{"formula": "2H-MoS₂", "case": "W–C defect pair (WMo–CS), 2H structure with measured lattice constants, Cs-symmetric defect in charge state 0", "xc": "RPBE", "bond length C-W (at the defect) [Å]": 2.027}